{"formula": "Pb₄SnSe₄Te", "sg": "Cm", "case": "neutral Sn interstitial, 30-atom cell, from the pure elements", "xc": "SevenNet-l3i5 (machine-learned potential)", "ΔE_f [eV]": 1.6}
{"formula": "Y₃In₄", "sg": "R-3", "case": "neutral B at an interstitial site, 28-atom cell, Y-rich", "xc": "LDA", "remark": "doubtful: it includes the strain energy of another functional's geometry", "ΔE_f [eV]": 1.0}
{"formula": "TiMo₃S₂Se₆", "sg": "P3m1", "case": "neutral vacancy on the S sublattice (site 2 of 2), 48-atom cell, from the pure elements", "xc": "LDA", "remark": "doubtful: it includes the strain energy of another functional's geometry", "ΔE_f [eV]": 3.8}
{"formula": "BaScCuTe₃", "sg": "Cmcm", "case": "neutral H at an interstitial site, 36-atom cell, from the pure elements", "xc": "HSE06", "remark": "doubtful: it includes the strain energy of another functional's geometry", "ΔE_f [eV]": 1.9}